Calculated properties

| Formula | Symmetry | System | lab value | Method | Result |
|---|---|---|---|---|---|
| WTaN2 | Pmm2 | biaxial ε∥ = +0.5%, (010) plane | - | DFT-PBEsol | a 2.876 angstrom; b 2.880 angstrom; c-axis length 5.022 angstrom; ρ_calc 15.68 g/cm³; average nearest-neighbor distance 2.200 angstrom; d_min(W–first shell) 2.194 angstrom |
| Ni3Eu2Ge2 | Pmma | - | - | PBE+U | a 9.180 angstrom; b 4.057 angstrom; c-axis length 7.306 angstrom |
| ordered In0.5Ga0.25Al0.25N | Cm | - | - | DFT-PBEsol | a 11.14 angstrom; b 3.326 angstrom; c-axis length 5.759 angstrom; ρ_calc 6.041 g/cm³; average nearest-neighbor distance 1.963 angstrom |
| Rh3PtNi2Al6 | P4mm | -0.75% biaxial strain in the (001) plane | - | DFT-r2SCAN | a 2.931 angstrom; c-axis length 18.03 angstrom; ρ_calc 8.395 g/cm³; average nearest-neighbor distance 2.539 angstrom; d_min(Pt–first shell) 2.650 angstrom; longest Pt bond length in the first coordination shell 3.178 angstrom |
| B2NP | P3m1 | - | - | DFT-PBEsol | a 2.876 angstrom; c-axis length 4.853 angstrom; ρ_calc 3.181 g/cm³; average nearest-neighbor distance 1.689 angstrom; d_min(P–first shell) 1.844 angstrom; longest P bond length in the first coordination shell 1.974 angstrom |
| Zr2CN | C2/m | uniaxially strained by -1.6% along [010] | - | DFT (LDA) | a 12.24 angstrom; b 3.156 angstrom; c-axis length 7.797 angstrom; ρ_calc 7.224 g/cm³; average nearest-neighbor distance 2.259 angstrom; d_min(C–first shell) 2.248 angstrom |
| AlIn6As7 | Cm | uniaxially strained by +0.8% along [100] | - | DFT-r2SCAN | a 18.77 angstrom; b 4.263 angstrom; c-axis length 10.46 angstrom; ρ_calc 5.319 g/cm³; average nearest-neighbor distance 2.592 angstrom; d_min(In–first shell) 2.631 angstrom |
| SnZnN2 | R3m | biaxial ε∥ = -1%, (0001) plane | - | DFT-r2SCAN | a 3.357 angstrom; c-axis length 16.53 angstrom; ρ_calc 6.549 g/cm³; average nearest-neighbor distance 2.038 angstrom; d_min(Zn–first shell) 2.020 angstrom; longest Zn bond length in the first coordination shell 2.106 angstrom |
| TaPtGe | P4/nmm | at 6 GPa | - | DFT-r2SCAN | a 3.856 angstrom; c-axis length 6.630 angstrom; ρ_calc 15.12 g/cm³; average nearest-neighbor distance 2.580 angstrom; d_min(Ta–first shell) 2.726 angstrom; longest Ta bond length in the first coordination shell 2.850 angstrom |
| α-BiI | C2/m | - | - | r2SCAN+D3(BJ) | a 14.69 angstrom; b 4.377 angstrom; c-axis length 20.29 angstrom; ρ_calc 6.852 g/cm³; average nearest-neighbor distance 3.081 angstrom; lattice angle β of the conventional cell 93.31 degrees |
| ordered Ge0.5Si0.5O2 | R-3m | - | - | DFT-PBE | a 5.462 angstrom; ρ_calc 2.373 g/cm³; average nearest-neighbor distance 1.644 angstrom |
| ordered Mg0.25Cd0.25Zn0.5O | P3m1 | - | - | DFT (LDA) | a 3.272 angstrom; c-axis length 10.73 angstrom; ρ_calc 5.533 g/cm³; average nearest-neighbor distance 1.968 angstrom; d_min(O–first shell) 1.936 angstrom; longest O bond length in the first coordination shell 2.182 angstrom |
| CuAg3Cl4 | R-3m | - | - | DFT-PBE | a 3.837 angstrom; c-axis length 38.95 angstrom; ρ_calc 5.305 g/cm³; average nearest-neighbor distance 2.719 angstrom |
| ZnGaInO4 | R3m | biaxial ε∥ = +2.4%, (0001) plane | ZnGaInO4 (R-3m): density 6.1 g/cm³ (single crystal, epitaxial film, X-ray reflectivity) | DFT-PBEsol | a 3.397 angstrom; c-axis length 25.20 angstrom; ρ_calc 6.210 g/cm³; average nearest-neighbor distance 1.990 angstrom; d_min(Zn–first shell) 1.977 angstrom; longest Zn bond length in the first coordination shell 2.021 angstrom |
| BiSe | Fm-3m | at 3 GPa | BiSe (P-3m1) at ambient pressure: density 7.98 g/cm³; BiSe (halite, Fm-3m) at ambient pressure: a = 5.99 Å (298 K) | DFT-PBE | a 6.064 angstrom; ρ_calc 8.579 g/cm³; average nearest-neighbor distance 3.032 angstrom; d_min(Bi–first shell) 3.032 angstrom; longest Bi bond length in the first coordination shell 3.032 angstrom; relative change in volume ΔV/V0 -4.747 % |
| MnLiO2 | Fddd | biaxial ε∥ = -0.75%, (001) plane | unstrained MnLiO2 (orthorhombic, Pmmn): density 4.2 g/cm³ | DFT-PBEsol | a 7.836 angstrom; b 7.897 angstrom; c-axis length 9.268 angstrom; ρ_calc 4.349 g/cm³; average nearest-neighbor distance 1.927 angstrom; d_min(O–first shell) 1.894 angstrom |
| ZnAg2O2 | P21/c | - | - | DFT-PBE | a 8.364 angstrom; b 5.767 angstrom; c-axis length 6.233 angstrom; ρ_calc 6.918 g/cm³; average nearest-neighbor distance 2.061 angstrom; lattice angle β of the conventional cell 90.53 degrees |
| In4Ga4SSe7 | P3m1 | - | - | PBE+D3(BJ) | a 3.877 angstrom; c-axis length 32.34 angstrom; ρ_calc 5.219 g/cm³; average nearest-neighbor distance 2.548 angstrom; d_min(Se–first shell) 2.508 angstrom; longest Se bond length in the first coordination shell 2.624 angstrom |
| TaNaSO2 | P4/mmm | biaxial ε∥ = +1%, (110) plane | - | DFT (LDA) | a 3.904 angstrom; c-axis length 4.963 angstrom; ρ_calc 5.883 g/cm³; average nearest-neighbor distance 2.215 angstrom; d_min(Na–first shell) 2.738 angstrom; longest Na bond length in the first coordination shell 2.784 angstrom |
| MgI2 | - | isolated sheet | - | DFT-PBEsol | a 4.127 angstrom; average nearest-neighbor distance 2.909 angstrom; vertical height h between the lowest and highest atoms 3.337 angstrom; d_min(I–first shell) 2.909 angstrom; longest I bond length in the first coordination shell 2.909 angstrom |
| La2ScLuO6 | Pm | +1% uniaxial strain along [001] | - | DFT-PBE | a 6.142 angstrom; b 3.859 angstrom; c-axis length 6.277 angstrom; ρ_calc 6.655 g/cm³; average nearest-neighbor distance 2.200 angstrom; d_min(Sc–first shell) 2.010 angstrom |
| MgZnO2 | P-6m2 | +0.8% uniaxial strain along [0001] | - | DFT-PBEsol | a 3.467 angstrom; c-axis length 4.315 angstrom; ρ_calc 4.498 g/cm³; average nearest-neighbor distance 2.002 angstrom; d_min(O–first shell) 2.002 angstrom; longest O bond length in the first coordination shell 2.158 angstrom |
| CdZn3O4 | P3m1 | +3% uniaxial strain along [0001] | - | DFT-PBEsol | a 3.255 angstrom; c-axis length 11.20 angstrom; ρ_calc 6.021 g/cm³; average nearest-neighbor distance 1.993 angstrom; d_min(O–first shell) 1.950 angstrom; longest O bond length in the first coordination shell 2.209 angstrom |
| Pb2Si4CGe5 | P3m1 | under 4.5 GPa pressure | - | r2SCAN+rVV10 | a 3.370 angstrom; c-axis length 24.45 angstrom; ρ_calc 6.228 g/cm³; average nearest-neighbor distance 2.343 angstrom; d_min(Pb–first shell) 2.444 angstrom; longest Pb bond length in the first coordination shell 3.370 angstrom |
| Sn10Eu7Li8 | Cmmm | - | - | PBE+U | a 7.607 angstrom; b 36.75 angstrom; c-axis length 4.850 angstrom |
| ordered CoAuIn1.5Al1.5 | Pm | biaxial ε∥ = +2.4%, (001) plane | - | DFT-PBE | a 5.499 angstrom; b 4.427 angstrom; c-axis length 7.551 angstrom; ρ_calc 8.466 g/cm³; average nearest-neighbor distance 2.581 angstrom; d_min(Al–first shell) 2.382 angstrom |
| SbFeO3 | R3c | - | - | DFT-PBEsol | a 5.541 angstrom; c-axis length 13.73 angstrom; ρ_calc 6.158 g/cm³; average nearest-neighbor distance 1.958 angstrom |
| TaTiSi2 | P-6m2 | - | - | DFT-PBEsol | a 2.907 angstrom; c-axis length 8.265 angstrom; ρ_calc 7.822 g/cm³; average nearest-neighbor distance 2.648 angstrom; d_min(Ta–first shell) 2.691 angstrom; longest Ta bond length in the first coordination shell 2.907 angstrom |
| Ga2NP | Cm | - | - | DFT-PBEsol | a 18.19 angstrom; b 3.501 angstrom; c-axis length 5.770 angstrom; ρ_calc 5.002 g/cm³; average nearest-neighbor distance 2.058 angstrom; lattice angle β of the conventional cell 90.12 degrees |
| Sn2CoAgO6 | C222 | - | - | PBE+U | a 6.188 angstrom; b 10.49 angstrom; c-axis length 6.236 angstrom |
| GeSi2N4 | Imma | - | - | DFT-PBE | a 5.623 angstrom; b 5.642 angstrom; c-axis length 7.966 angstrom; ρ_calc 4.858 g/cm³; average nearest-neighbor distance 1.838 angstrom; d_min(N–first shell) 1.787 angstrom |
| LiNO3 | R-3c | uniaxially strained by +1% along [11-20] | unstrained LiNO3 (R-3c): a = 4.692, c = 15.22 Å; unstrained LiNO3 (hexagonal, R-3c): density 2.38 g/cm³ | DFT-PBEsol | a 4.691 angstrom; c-axis length 14.87 angstrom; ρ_calc 2.410 g/cm³; average nearest-neighbor distance 1.434 angstrom; d_min(Li–first shell) 2.126 angstrom; longest Li bond length in the first coordination shell 2.151 angstrom |